| formula | space group | functional | intrinsic resistivity at 300 K [μΩ·cm] |
|---|---|---|---|
| Ir₅LiAl₄ | P4/mmm | r²SCAN | 3 |
| TiWNi₂Zn₂ | P3̄m1 | r²SCAN | 29 |